{"formula": "ordered Mg0.5Hg1.5GeSe4", "sg": "C2", "case": "+1.6% (001) biaxial strain, out-of-plane dimension fixed", "xc": "DFT (r2SCAN)", "electron band mass [m₀]": 0.11}
{"formula": "Sn5CdS6", "sg": "Pm", "case": "under biaxial strain of -0.75% in the (010) plane", "xc": "r2SCAN+rVV10", "electron band mass [m₀]": 0.40}